| compound | symmetry | functional | result |
|---|---|---|---|
| intermetallic Ba$_{3}$Zn$_{2}$Ga$_{3}$ | Cmcm, #63 | r²SCAN | ε″ (interband, 0.5 eV) 34; ε″ (interband, 0.75 eV) 27; ε″ (interband, 1 eV) 20; ε″ (interband, 1.25 eV) 20; ε″ (interband, 1.5 eV) 21; ε″ (interband, 2 eV) 17 |
| Ti$_{4}$VGe$_{3}$ (titanium vanadium germanide) | I4/mcm, #140 | r²SCAN | average Bader volume of Ti 11.5 Å3; average Bader volume of V 12.4 Å3; average Bader volume of Ge 21.6 Å3 |